DFT results

[r2SCAN] wolframite-type TaScO4: volume = 11.7 Å³/atom
[MS1] Zr2HfGeS8 (C222): formation energy = -1.12 eV/atom